First-principles data

W-segregated Cu(111)/3C-SiC(-1-1-1) coincidence interface, C-terminated, solute coverage 1 atom per 0.72 nm², 13:9 coincidence cell, 13.9° rotation, SiC strained -1.4% and -1.4% | r2SCAN meta-GGA (remark: not checked against measurements; an idealized interface, with no sites tried inside the SiC) | fracture-surface segregation energy of a solute in Cu, from a bulk substitutional site to the Cu fracture surface, negative if bound: -0.16 eV
Nb solute at the CSL-matched Cu(111)‖Ru(0001) interface, A = 0.72 nm² per solute, coincidence lattice of 13:12 surface meshes, azimuthal rotation 16.1°, Ru strained by -2.7% and -2.7% | r2SCAN meta-GGA (remark: not checked against measurements; an idealized interface, with no sites tried inside the Ru; the conductor would break within itself first) | FS segregation energy on the Ru side of the fracture (reference: substitutional solute in bulk Cu, negative = bound): -1.00 eV
Hf at the coincidence interface of Cu(111) with O-terminated α-quartz SiO2(0001), one solute atom per 0.66 nm², matched at 4:1 surface cells, rotated by 0°, SiO2 strained by 2.8% and 2.8% | r2SCAN meta-GGA (remark: not checked against measurements; an idealized interface, with no sites tried inside the SiO2; may depend strongly on the coverage; the conductor would break within itself first; the bare oxygen-rich face may have a lower form) | fracture-surface segregation energy of a solute in Cu, from a bulk substitutional site to the Cu fracture surface, negative if bound: -0.59 eV
W at the Σ13 (431)[-111] symmetric tilt grain boundary in fcc Cu, one solute atom per 0.98 nm² | r2SCAN meta-GGA (remark: not checked against measurements) | ΔE_seg,FS from substitutional bulk Cu, minimum-energy site on either fracture surface, negative if bound: -0.43 eV